Crystal  Symmetry  System  Method  Remark  Result
bare W(110)  -  gain peak (mostly the umbrella of CH3 bonded to Si and W) in the infrared difference spectrum (after less before, reacting groups only, field normal to the surface, 20 cm-1 line width) of the step SiMe3(NMe2) → SiMe3* + NMe2*, 1.1 nm² cell  r2SCAN+rVV10  such values missed their lab check in r2SCAN+rVV10; the product may have lower forms  harmonic frequency 1340 1/cm
α-cristobalite SiO₂(101) with a single-silanol density of 4.9 nm⁻²  -  band of the Si-O stretch of OH bonded to Hf and Si (one mode per cell) at the reacting site after the step Ta-O-H* + HfCl4 → Ta-O-HfCl3* + HCl (earlier: TaCl5 binds at O-H and loses Cl as HCl, then H2O replaces the grafted group's Cl with OH, releasing HCl (four times)), supercell cross-section 1.6 nm²  PBEsol  such values missed their lab check in r2SCAN+rVV10; the product may have lower forms  harmonic frequency 857 1/cm
p(2×2) buckled-dimer reconstruction of clean Si(100)  -  gain peak (mostly the C-C stretch of CH3 bonded to C) in the infrared difference spectrum (after less before, reacting groups only, field normal to the surface, 20 cm-1 line width) of the step Hf(NEtMe)4 → Hf(NEtMe)3* + NEtMe*, supercell cross-section 1.2 nm²  r2SCAN+rVV10  the product may have lower forms  harmonic frequency 1070 1/cm
bare Rh(111) surface  -  band of the antisymmetric deformation of CH3 bonded to two Rh (the lower in wavenumber of 2 such; one mode per cell) at the reacting site before the step Me* + H* → CH4 (earlier: CH4 dissociates at a bond to H), supercell cross-section 1.0 nm²  rev-vdW-DF2  such values missed their lab check in r2SCAN+rVV10  harmonic frequency 1218 1/cm
(0001)-oriented β-Si₃N₄ with 6.0 NH₂ and 6.0 NH surface species per nm²  -  band of the bend of CH bonded to two C and Hf (mixed with the C-C stretch of CH bonded to two C and Hf; the 2nd highest in wavenumber of 5 such; 3 modes per cell) at the reacting site after the step N-H* + Hf(MeCp)2Me(OMe) → N-Hf(MeCp)2(OMe)* + CH4, supercell cross-section 1.5 nm²  PBEsol  such values missed their lab check in r2SCAN+rVV10; the product may have lower forms  mean harmonic wavenumber weighted by IR intensity 1217 1/cm
2H-MoS2  P63/mmc  C on S's site next to Ti on Mo's site, 2H polytype, at the measured lattice, charge 0, Cs symmetry, local vibrational mode: the highest of 3  r2SCAN  -  harmonic vibrational frequency 666 1/cm; harmonic vibrational wavenumber after ¹²C → ¹³C isotopic substitution of the defect's C 643 1/cm
bare Mo(110) surface  -  gain peak (mostly the antisymmetric N-H stretch of NH2 bonded to two Mo) in the infrared difference spectrum (after less before, reacting groups only, field normal to the surface, 20 cm-1 line width) of the step N2H4 → NH2* + NH2* (N2H4 dissociates at its N-N bond), supercell cross-section 1.1 nm²  r2SCAN+rVV10  such values missed their lab check in r2SCAN+rVV10; the product may have lower forms  harmonic frequency 3490 1/cm
hydroxylated m-HfO₂(1̄11) with 2.3 terminal and 2.3 bridging OH groups per nm²  -  band of the Hf-O stretch of OH bonded to two Hf (mixed with the bend of OH bonded to two Hf; one mode per cell) at the reacting site after the step (O)2HfCl2* + H2O → (O)2HfCl(OH)* + HCl (earlier: HfCl4 binds at O-H and loses Cl as HCl, then the grafted group loses Cl as HCl to another O-H), supercell cross-section 1.3 nm²  r2SCAN+rVV10  such values missed their lab check in r2SCAN+rVV10; the product may have lower forms  harmonic frequency 560 1/cm
aluminum nitride  -  Hᵢ-Mg(Al), charge 0, Cs symmetry, local vibrational mode: the 2nd highest of 3, a bend or wag of H across its bond to N  r2SCAN  -  harmonic vibrational frequency 1006 1/cm
4H-silicon carbide  -  O(C)-N(C), 4H polytype, charge -1, C1 symmetry, local vibrational mode: the highest of 2, an asymmetric Si-O-Si stretch  HSE06 at r2SCAN's lattice  -  harmonic vibrational frequency 1034 1/cm
θ-aluminium oxide  No. 12  Hᵢ-Hf(Al), charge -2, Cs symmetry, local vibrational mode: the highest of 3  RPBE at r2SCAN's lattice  -  harmonic frequency calculated in the 100-atom host supercell with one k-point 1661 1/cm
bixbyite In2O3  Ia-3  Mg on In's site next to N on O's site, charge +1, C1 symmetry, local vibrational mode: the highest of 2, mainly a stretch of O-N  HSE06 at r2SCAN's lattice  its lab check passed, but had no case like this  harmonic vibrational frequency 1109 1/cm